Computed values

crystal  system  functional  remark  result
gas-phase reaction Al(tBu)3 + H2O → Al(tBu)2(OH) + isobutane  -  r2SCAN-D4//PBE0-D3(BJ)  not checked against measurements; the reactants first form a complex; the barrier from the reactants' complex may be much higher  enthalpy of activation at 298 K (one step, relative to separated reactants) -38.1 kJ/mol
the gas-phase abstraction Ru(PhEt)(chd) + CH3 → Ru(cyclo[C(CH2CH2)CHCHCHCHCH])(chd) + CH4  PhEt: ethylbenzene, chd: 1,3-cyclohexadiene  r2SCAN-D4//ωB97X-D3(BJ)  the same calculation in ωB97M-V missed its lab check on activation energies  298 K activation enthalpy for the doublet channel measured from the separated-reactant asymptote 39.1 kJ/mol
protonolysis reaction BCl3(g) + N2H4(g) → BCl2NHNH2(g) + HCl(g)  -  PW6B95-D3(BJ)//ωB97X-D3(BJ)  the same calculation in ωB97M-V missed its lab check on activation energies  ΔH‡ (298 K, singlet path, vs. separated reactants) 5.8 kJ/mol
gas-phase reaction SiCl3(CH2CH2CH3) + Si(OOH)(OSiH3)3 → Si(OSiH3)3(OOSiCl2(CH2CH2CH3)) + HCl  second reactant: a molecular model of a hydroperoxide; surface modeled: silica  PW6B95-D3(BJ)//ωB97X-D3(BJ)  not checked against measurements  ΔH‡ (298 K, singlet path, vs. separated reactants) 79.0 kJ/mol
gas-phase reaction MoOCl4 + SiF(OH)(OSiH3)2 → Mo(OSiF(OSiH3)2)(OH)Cl4  second reactant: a molecular model of a silanol beside a fluoride; surface modeled: silica  r2SCAN-D4//ωB97X-D3(BJ) (ωB97X-V for some structures)  not checked against measurements  ΔH‡ (298 K, singlet path, vs. separated reactants) 67.9 kJ/mol
gas-phase reaction RuO4 + SiH3OH → RuO3(OSiH3)(OH)  second reactant: a molecular model of a lone silanol, in its smallest model; surface modeled: silica  CCSD(T)//ωB97X-D3(BJ)  not checked against measurements; its basis overbinds saddles with such heavy atoms, so the barrier is probably too low  ΔH‡ (298 K, singlet path, vs. separated reactants) 110.4 kJ/mol
gas-phase reaction Zr(MeCp)2Me(OMe) + HF → Zr(MeCp)2MeF + MeOH  -  ωB97M-V//PBE0-D3(BJ)  not checked against measurements; the reactants first form a complex; the barrier from the reactants' complex may be much higher  enthalpy of activation at 298 K (one step, relative to separated reactants) -32.1 kJ/mol; one-step Gibbs free energy barrier at 298 K and 1 bar relative to the separated reactants 15 kJ/mol; one-step Gibbs free energy barrier at 500 K and 1 bar relative to the separated reactants 47 kJ/mol; one-step Gibbs free energy barrier at 700 K and 1 bar relative to the separated reactants 80 kJ/mol
gas-phase reaction P(OtBu)3 + H2O → P(OH)(OtBu)2 + tBuOH  -  ωB97M-V//PBE0-D3(BJ)  not checked against measurements; the barrier from the reactants' complex may be much higher  enthalpy of activation at 298 K (one step, relative to separated reactants) 170.6 kJ/mol; one-step Gibbs free energy barrier at 298 K and 1 bar relative to the separated reactants 219 kJ/mol; one-step Gibbs free energy barrier at 500 K and 1 bar relative to the separated reactants 252 kJ/mol; one-step Gibbs free energy barrier at 700 K and 1 bar relative to the separated reactants 284 kJ/mol
gas-phase reaction AlF3 + H2S → AlF2(SH) + HF  -  r2SCAN-D4//PBE0-D3(BJ)  not checked against measurements; the saddle lies below the separated products; the barrier from the reactants' complex may be much higher  enthalpy of activation at 298 K (one step, relative to separated reactants) -15.4 kJ/mol
gas-phase reaction Al(N(CH3)2)2(CH3O) → AlH(N(CH3)2)2 + HCHO  -  r2SCAN+rVV10//PBE0-D3(BJ)  the same calculation in ωB97M-V missed its lab check on main-group barriers; the saddle lies below the separated products  ΔH‡(298 K), single step 198.8 kJ/mol
ligand-exchange pathway from MoO2Br2 + Si2H6 to MoH(O)2Br + SiH3SiH2Br in the gas phase  -  PW6B95-D3(BJ)//ωB97X-D3(BJ)  not checked against measurements  ΔH‡ (298 K, singlet path, vs. separated reactants) 102.8 kJ/mol
protonolysis reaction Rh(CH2CHCH2)3(g) + N2H4(g) → Rh(CH2CHCH2)2(NH2NH)(g) + CH3CHCH2(g)  -  PW6B95-D3(BJ)//ωB97X-D3(BJ)  the same calculation in ωB97M-V missed its lab check on activation energies  ΔH‡ (298 K, singlet path, vs. separated reactants) 66.2 kJ/mol
the gas-phase reaction cyclo[C(CH3)(SiCl3)CHCHCHCH] → cyclo[C(CH2)CHCHCHCH] + SiHCl3  -  r2SCAN-D4//PBE0-D3(BJ)  the same calculation in ωB97M-V missed its lab check on main-group barriers  ΔH‡(298 K), single step 311.0 kJ/mol
the gas-phase oxygen transfer WOCl4 + CO → WCl4 + CO2  -  PBE0-D3(BJ)//ωB97X-D3(BJ)  the same calculation in ωB97M-V missed its lab check on activation energies; part of the path wasn't followed, so the barrier may be higher; a far lower saddle may exist; strong spin-orbit coupling is left out  ΔH‡ (298 K, singlet path, vs. separated reactants) 128.8 kJ/mol
the gas-phase reaction IrF5 + NH3 → IrF4(NH2) + HF  -  PBE0-D3(BJ)  not checked against measurements; the reactants first form a complex; the products need a change of spin; the barrier from the reactants' complex may be much higher  enthalpy of activation at 298 K (one step, relative to separated reactants) -118.1 kJ/mol; entropy of activation at 298 K and 1 bar (elementary step, from separated reactants) -165 J/(mol K)
ligand-exchange pathway from MoOCl3 + Si2H6 to MoH(O)Cl2 + SiH3SiH2Cl in the gas phase  -  PW6B95-D3(BJ)//ωB97X-D3(BJ)  not checked against measurements  298 K activation enthalpy for the doublet channel measured from the separated-reactant asymptote 49.6 kJ/mol
gas-phase reaction Si(nPr)Cl3 + NH3 → SiCl3(NH2) + C3H8  -  PBE0-D3(BJ)  not checked against measurements; the barrier from the reactants' complex may be much higher  enthalpy of activation at 298 K (one step, relative to separated reactants) 192.8 kJ/mol; entropy of activation at 298 K and 1 bar (elementary step, from separated reactants) -153 J/(mol K)
gas-phase reaction MoO2Br2 + SiH4 → MoO2HBr + SiH3Br  -  ωB97M(2)//PBE0-D3(BJ)  not checked against measurements  enthalpy of activation at 298 K (one step, relative to separated reactants) 112.1 kJ/mol
gas-phase reaction SiH3(OH) → SiH2 + H2O  -  r2SCAN-D4//PBE0-D3(BJ)  not checked against measurements; the saddle lies below the separated products  one-step activation enthalpy at 298 K 313.6 kJ/mol
homogeneous gas reaction in which Ru(CO)4 oxidatively adds CH3CH2I to afford Ru(C2H5)I(CO)4  -  PW6B95-D3(BJ)//ωB97X-D3(BJ)  the same calculation in ωB97M-V missed its lab check on activation energies; backside and radical paths weren't searched  ΔH‡ (298 K, singlet path, vs. separated reactants) 51.8 kJ/mol
gas-phase formation of Ti(SiCl3)Cl3 and SiCl4 from TiCl4 and Si2Cl6 by silylation  -  PW6B95-D3(BJ)//ωB97X-D3(BJ)  not checked against measurements  ΔH‡ (298 K, singlet path, vs. separated reactants) 192.5 kJ/mol
gas-phase reaction Si(OMe)3(OEt) → Si(OH)(OMe)3 + C2H4  -  CCSD(T)//PBE0-D3(BJ)  not checked against measurements  one-step activation enthalpy at 298 K 265.3 kJ/mol
the gas-phase reaction Al(OiPr)3 + H2O → Al(OH)(OiPr)2 + iPrOH  -  ωB97M(2)//PBE0-D3(BJ)  not checked against measurements; the saddle lies below the separated products; the reactants first form a complex; the barrier from the reactants' complex may be much higher  enthalpy of activation at 298 K (one step, relative to separated reactants) -56.1 kJ/mol
the gas-phase reaction TeI2 + NH3 → TeI(NH2) + HI  -  PBE0-D3(BJ)//ωB97M-V  not checked against measurements; the saddle lies below the separated products; the barrier from the reactants' complex may be much higher  enthalpy of activation at 298 K (one step, relative to separated reactants) 62.7 kJ/mol
gas-phase reaction TeCl2 + NH3 → TeCl(NH2) + HCl  -  CCSD(T)//PBE0-D3(BJ)  not checked against measurements; the saddle lies below the separated products; the barrier from the reactants' complex may be much higher  enthalpy of activation at 298 K (one step, relative to separated reactants) 17.7 kJ/mol
gas-phase reaction Se(NEt2)2 + H2O → Se(NEt2)(OH) + HNEt2  -  r2SCAN-D4//PBE0-D3(BJ)  not checked against measurements; the barrier from the reactants' complex may be much higher  enthalpy of activation at 298 K (one step, relative to separated reactants) 90.1 kJ/mol
the gas-phase abstraction WH2Cp2 + Cl → WHCp2 + HCl  -  r2SCAN-D4//ωB97X-D3(BJ)  the same calculation in ωB97M-V missed its lab check on activation energies; the saddle lies below the separated products; strong spin-orbit coupling is left out  298 K activation enthalpy for the doublet channel measured from the separated-reactant asymptote -154.1 kJ/mol
gas-phase reaction IrHF5 → IrF4 + HF  -  r2SCAN-D4//PBE0-D3(BJ)  not checked against measurements; a lower saddle may have been missed  one-step activation enthalpy at 298 K 89.7 kJ/mol
gas-phase reaction Mo(acac)3 + H2 → MoH(acac)2 + Hacac  acac: acetylacetonato  PBE0-D3(BJ)  not checked against measurements; the saddle lies below the separated products; oxidative addition wasn't searched  enthalpy of activation at 298 K (one step, relative to separated reactants) 124.6 kJ/mol; entropy of activation at 298 K and 1 bar (elementary step, from separated reactants) -100 J/(mol K)
gas-phase reaction Si(nBu)(OMe)3 → SiH(OMe)3 + C4H8  C4H8: 1-butene  ωB97M-V//PBE0-D3(BJ)  not checked against measurements  one-step activation enthalpy at 298 K 319.2 kJ/mol; single-step Gibbs free energy barrier at 298 K and 1 bar 327 kJ/mol; single-step Gibbs free energy barrier at 500 K and 1 bar 330 kJ/mol; single-step Gibbs free energy barrier at 700 K and 1 bar 333 kJ/mol
gas-phase reaction RuCpEt(CO)2 + HF → RuEtF(CO)2 + CpH  -  CCSD(T)//PBE0-D3(BJ)  not checked against measurements; the saddle lies below the separated products; the barrier from the reactants' complex may be much higher  enthalpy of activation at 298 K (one step, relative to separated reactants) 120.4 kJ/mol
gas-phase reaction Al(CH3CH(CH3)O)(C2H5)2 → Al(C2H5)2(CH3) + CH3CHO  -  ωB97M-V//PBE0-D3(BJ)  this method missed its lab check on main-group barriers; the saddle lies below the separated products  ΔH‡(298 K), single step 156.2 kJ/mol